compound, space group, method, result
Mg3Nb2O8, "C2/m, #12", r²SCAN, electronic dielectric constant 3.46; lowest zone-center optical phonon frequency 125 cm⁻¹; maximum zone-center phonon frequency with LO-TO splitting 881 cm⁻¹
RbNbTeO6(010) surface, "Imma, #74", r²SCAN, surface energy per unit area 1.04 J/m^2
RaPt2(10-11) surface, "P6/mmm, #191", r2SCAN+rVV10, work function φ 3.58 eV
KCuHfSe3(011) surface, "Cmcm, #63", r²SCAN, surface energy per unit area 0.40 J/m^2